Simulation summary

Compound	Symmetry	Case	Theory	Remark	Result
niobium diboride	P6/mmm, No. 191	vacancy-assisted beryllium migration, Nb-site substitutional–vacancy pair, vacancy also on the Nb site	optB86b-vdW on r2SCAN geometries	not checked against measurements; activation energies built on it missed their lab check	barrier to migration parallel to the (001) plane 5.18 eV; upper bound on the migration barrier for three-dimensional diffusion 7.18 eV; peak energy of the highest impurity–vacancy exchange step, measured from the most strongly bound impurity–vacancy pair 5.18 eV
gaseous SiMe2(NH2)2	-	name: diaminodimethylsilane	binary-encounter-Bethe (BEB) theory on Hartree-Fock orbitals with an ωB97M-V threshold	this method missed its lab check	total electron ionization (EI) cross-section maximum 14.0 Å²
Sn diffusion along the coincidence interface of Cu(111) with bcc Ta(110)	-	matched at 14:10 surface cells, rotated by 10.2°, Ta strained by 3.1% and -2.7%	PBEsol	the same calculation in r2SCAN missed its lab check; an idealized interface; may depend on the cell's width	diffusion activation energy along [-101], including any defect formation 1.71 eV; diffusion activation energy along [1-21], including any defect formation 1.71 eV; change in diffusion activation energy from bulk to boundary (direction of lowest activation energy) -0.07 eV; Qgb,min − Q_bulk + E_seg -0.49 eV
hydroxylated (010) face of beta-Ga2O3 bearing 5.8 terminal and 5.8 bridging OH groups per square nanometer	-	surface Ga atom (bonded to 4 O, and to 2 O of the adsorbate; 1.9 Å below the adsorbate-free surface's top heavy atom) beside the adsorbed product of the step OH* + CF3COOH → O2CCF3* + H2O, adsorption density 0.73 nm⁻²	r2SCAN+rVV10	the product may have lower forms	distance from Ga to its nearest bonded O neighbour 1.90 Å; maximum bond distance r_max(Ga–O) 1.97 Å; closest Ga–O contact distance to the adsorbate 2.07 Å; longest Ga–O(ads) bond length 2.17 Å
interfacial diffusion of Ag at the Cu(111)/β-Si3N4(0001) coincidence interface	-	near-coincidence 9:1 cell, rotated through 0°, Si3N4 layer under -0.3% and -0.3% in-plane strain	r2SCAN	this method missed its lab check; an idealized interface	diffusion activation energy along [-101], including any defect formation 1.63 eV; diffusion activation energy along [1-21], including any defect formation 1.63 eV
interstitial N at the coincidence interface of C54 TiSi2(001) with N-terminated TiN(111)	-	solute coverage of one atom per 1.38 nm², surface unit cells matched 7:19, relative rotation 4.2°, -3.1% and -3.6% strain on TiN, a < b < c setting	r2SCAN	this method missed its lab check; an idealized interface, with no sites tried inside the TiN; may depend strongly on the coverage; the host has moments that may be an artifact; the conductor would break within itself first; the fracture surfaces are metastable	solute-induced change in the work of separation per solute atom in the Rice-Wang model, solute on the TiSi2 side after fracture (negative = embrittling) -0.96 eV; solute effect on work of separation, ΔW_sep per unit area, solute on the TiSi2 cleavage surface -0.11 J m⁻²
bare Rh(111) surface	-	band of the bend of SiH bonded to three Rh (2 modes per cell) at the reacting site after the step SiH2Cl* → SiH2* + Cl* (earlier: SiH2Cl2 dissociates at its bond to Cl), in-plane cell area of 1.0 nm²	rev-vdW-DF2	not checked against measurements; the product may have lower forms	IR intensity per cell with the field normal to the surface 0.4 km/mol
gas-phase dissociative ionization e⁻ + MnCp(CO)2(NCMe) → MnCp(CO)(NCMe) + CO⁺ + 2 e⁻	-	NCMe: acetonitrile	ωB97M-V//ωB97X-D3(BJ)	not checked against measurements; the double hybrid and the other functionals disagree; a ground state's spin is unsure	reaction threshold energy from thermochemistry at 0 K 15.64 eV
gas-phase ligand exchange Ni(Me-amd)2 + BH3 → NiH(Me-amd) + BH2N(C(CH3)(NCH3))(CH3)	-	Me-amd: N,N'-dimethylacetamidinate	ωB97X-D3(BJ)	spin-contaminated	singlet TS entropy with respect to the isolated reactants (step 2 of 2, 298 K, 1 bar) -159.4 J/(mol K); change in zero-point energy from the free reactants to the transition state of step 2 of 2 on the singlet surface 14.4 kJ mol⁻¹
4H-SiC	P63mc	C on Si's site next to Ti on Si's site, in its lowest form at each charge	HSE06	not checked against measurements	CTL (0/-1) referenced to the valence band edge, cell volume changed hydrostatically by -1.5% 2.863 eV; CTL (0/-1) referenced to the valence band edge, cell volume changed hydrostatically by +1.5% 2.778 eV; (0/-1) charge transition level above the VBM at -2% biaxial strain in the (001) plane 2.874 eV; (0/-1) charge transition level above the VBM at +2% biaxial strain in the (001) plane 2.599 eV; Fermi level above EV at which the stable charge state changes between 0 and -1, for the lowest-energy defect orientation at -1% strain under uniaxial stress along [100] 2.770 eV; Fermi level above EV at which the stable charge state changes between 0 and -1, for the lowest-energy defect orientation at +1% strain under uniaxial stress along [100] 2.745 eV
normal spinel magnesium aluminate	-	tantalum on the aluminum site (Ta_{Al})	r2SCAN with HSE06 band edges	-	highest stable charge state 2 e; lowest value of q among the stable charge states -1 e
wurtzite GaN	P63mc	Li on Ga's site next to Mg on Ga's site, net spin 2 μB at charge +1 and 1 μB at charge 0	HISS	the same atoms are lower as another defect; such barriers missed their lab check, and real ones can be far lower	classical electron-capture energy barrier from the crossing of the configuration-coordinate curves, initial charge +1 0.94 eV; Marcus barrier for electron capture in charge state +1 0.90 eV; classical barrier to hole trapping by the defect in charge state 0, from configuration-coordinate curves 0.01 eV; Marcus hole-capture barrier, q = 0 0.01 eV